DFT results

C at the coherent Σ3 (112)[1-10] twin STGB of W (bcc), 1.36 solute atoms/nm²; GGA-PBEsol (remark: the same calculation in r2SCAN missed its lab check); lowest segregation energy E<sub>seg</sub>,min with respect to the most stable solute site in bulk W (negative if bound) -1.67 eV